Simulation summary

1. Ti₂CuPd₅ in I4/mmm, #139, -3.6% biaxial (001) strain at constant perpendicular cell length: PBEsol (remark: doubtful: two programs disagree under PBEsol) electronic density of states near the Fermi level (within about 0.2 eV) 1.050 states/eV per atom, largest atomic spin magnetic moment 0.291 Bohr magnetons